Simulation summary

r²SCAN+rVV10 run on Bi2Te2Se(0001) covered by Al(111) (remark: this method failed a lab check: work of separation) finished: ideal work of separation = 0.440 J/m^2
r²SCAN+rVV10 run on tetragonal GeO2(110) covered by PbSe(110), coincidence cell 2 finished: ideal work of separation = 0.876 J/m^2, minimum interfacial distance = 2.34 angstrom, interface dipole (ID) = -1.42 eV
r²SCAN+rVV10 with HSE06 band edges run on AlWO4(20-1)/PbS(110) stack finished: barrier height for holes going from AlWO4 to PbS = -2.06 eV, barrier height for electrons going from PbS to AlWO4 = -0.174 eV
HSE06 with r²SCAN's spin-orbit shift run on SnO/PtO2 heterobilayer finished: calculated band gap Eg of PtO2 = 3.43 eV, calculated band gap Eg of SnO = 3.96 eV
r²SCAN+rVV10 run on KF(100) covered by Au(100) (remark: this method failed a lab check: work of separation) finished: ideal work of separation = 0.365 J/m^2
HSE06+SOC run on junction between AlxGa1−xN (x = 0.6875) and GaN grown on Al0.6875Ga0.3125N(10−10) (remark: this method failed a lab check: barrier for holes) finished: barrier height for holes going from Al0.6875Ga0.3125N to GaN = -0.613 eV
r²SCAN+rVV10 with HSE06 band edges run on Pnma LaFeO3(100) on F-43m BeTe(110) finished: barrier height for holes going from LaFeO3 to BeTe = -2.76 eV, barrier height for electrons going from BeTe to LaFeO3 = -1.48 eV
r²SCAN+rVV10 with HSE06 band edges run on Fm-3m Xe(111) on P-3m1 ZrSe2(0001) finished: barrier height for holes going from Xe to ZrSe2 = -2.11 eV, barrier height for electrons going from ZrSe2 to Xe = 4.01 eV
r²SCAN+rVV10 with HSE06 band edges run on F-43m BAs(111)B on P63/mmc InSe(0001) finished: barrier height for holes going from BAs to InSe = 0.461 eV, barrier height for electrons going from InSe to BAs = 1.09 eV
r²SCAN with HSE06 band edges run on Ir3Ru gate on amorphous HfSiO4 (remark: a learned potential made the glass; doubtful) finished: barrier height ΦBp = 3.89 eV
r²SCAN+rVV10 run on Bi2O2Te(112) covered by AlP(100), coincidence cell 3 finished: ideal work of separation = 1.56 J/m^2, minimum interfacial distance = 1.76 angstrom, interface dipole (ID) = 0.674 eV
r²SCAN+rVV10 run on Sr2PdO3(001) covered by bcc W(110), coincidence cell 2 (remark: this method failed a lab check: work of separation) finished: ideal work of separation = 1.81 J/m^2
r²SCAN+rVV10 run on Cs2ZrCl6(100) covered by HfO2(010) [Pbca] finished: ideal work of separation = 0.441 J/m^2, minimum interfacial distance = 2.63 angstrom, interface dipole (ID) = 1.97 eV
r2SCAN run on Tc3Si gate on amorphous Al2O3 (remark: a learned potential made the glass) finished: Φm,vac (separated metal slab) = 4.25 eV, unrelaxed work of separation = 1.55 J/m^2
r²SCAN+rVV10 run on I41/amd LuPO4(100) on P63/mmc MoSe2(0001) finished: ideal work of separation = 0.368 J/m^2, minimum interfacial distance = 3.06 angstrom, interface dipole (ID) = 0.157 eV
r²SCAN+rVV10 run on Mo2C(010) covered by Sn(101) finished: ideal work of separation = 2.82 J/m^2, minimum interfacial distance = 2.27 angstrom, contact potential = -0.350 eV
r²SCAN+rVV10 run on P4/mmm MnGa(001) on P4/nmm Bi2OS2(001) finished: minimum interfacial distance = 2.45 angstrom
a dielectric-dependent hybrid+SOC run on junction between β-AlxIn1−xGaO3 (x = 0.5) and β-(AlxGa1−x)2O3 (x = 0.375) grown on β-Ga2O3(010) (remark: this method failed a lab check: barrier for holes) finished: barrier height for holes going from β-Al0.5In0.5GaO3 to β-Al0.75Ga1.25O3 = 0.212 eV
r²SCAN+rVV10 run on W2B(211) covered by TiAlN2(110) [rock salt (100)], coincidence cell 2 finished: ideal work of separation = 2.43 J/m^2, minimum interfacial distance = 2.18 angstrom, contact potential = -2.54 eV
r²SCAN+rVV10 run on Ca3SnO(100) covered by TiSi2(010) [Cmcm] (remark: this method failed a lab check: work of separation) finished: ideal work of separation = 1.58 J/m^2
r²SCAN+rVV10 with HSE06 band edges run on monolayer ZrNCl on Mg(0001) (remark: this method failed a lab check: a barrier's change between two contacts, against spectra) finished: barrier height ΦBn = 0.153 eV, barrier height ΦBp = 2.73 eV
r²SCAN+rVV10 run on GaAs(110) covered by cubic HfO2(110) finished: ideal work of separation = 0.765 J/m^2, minimum interfacial distance = 1.83 angstrom, interface dipole (ID) = -0.398 eV
r²SCAN+rVV10 run on RbLaO2(0001) covered by Re(0001) finished: minimum interfacial distance = 3.49 angstrom, interface dipole (ID) = 3.15 eV
r²SCAN+rVV10 run on Pt2Ge3(100) covered by Sn(100), coincidence cell 3 finished: minimum interfacial distance = 2.68 angstrom, contact potential = -0.644 eV